Comparing methods with experiment: density

### HfSe2 (P-3m1)
| source | value | notes |
|---|---|---|
| HSE06+D3 | 7.86 g/cm³ | calculated |
| PBE | 6.43 g/cm³ | calculated |
| measured | 7.46 g/cm³ | - |

### Gd3Sc2Al3O12 garnet
| source | value | notes |
|---|---|---|
| r2SCAN+rVV10 | 5.82 g/cm³ | calculated |
| r²SCAN | 5.78 g/cm³ | calculated |
| measured | 5.822 g/cm³ | single crystal |

### KTlF4 (P31)
| source | value | notes |
|---|---|---|
| r²SCAN | 5.54 g/cm³ | calculated |
| measured | 5.65 g/cm³ | measured density |

### alpha-Ga2O3 (R-3c)
| source | value | notes |
|---|---|---|
| PBE | 6.16 g/cm³ | calculated |
| LDA | 6.574 g/cm³ | calculated |
| r²SCAN | 6.46 g/cm³ | calculated |
| PBE0 | 6.47 g/cm³ | calculated |
| HSE06 | 6.47 g/cm³ | calculated |
| measured | 6.44 g/cm³ | alpha |

### CaHPO4·2H2O (Cc)
| source | value | notes |
|---|---|---|
| r2SCAN+rVV10 | 2.4 g/cm³ | calculated |
| measured | 2.3 g/cm³ | 298 K |

### B20 CrSi
| source | value | notes |
|---|---|---|
| PBE | 5.49 g/cm³ | calculated |
| PBEsol | 5.65 g/cm³ | calculated |
| r2SCANh | 5.33 g/cm³ | calculated |
| r²SCAN | 5.39 g/cm³ | calculated |
| measured | 5.43 g/cm³ | pycnometry |
| measured | 5.42 g/cm³ | cubic |
| measured | 5.38 g/cm³ | B20 |
| measured | 5.22 g/cm³ | B20 |

### CaAl2Si2O8 (P21)
| source | value | notes |
|---|---|---|
| r²SCAN | 2.7 g/cm³ | calculated |
| measured | 2.7 g/cm³ | svyatoslavite, monoclinic |
| measured | 2.687 g/cm³ | svyatoslavite, X-ray cell |

### mimetite (Pb5(AsO4)3Cl)
| source | value | notes |
|---|---|---|
| r²SCAN | 7.25 g/cm³ | calculated |
| r2SCAN+rVV10 | 7.42 g/cm³ | calculated |
| measured | 7.28 g/cm³ | mimetesite |
| measured | 7.24 g/cm³ | mimetite, from specific gravity |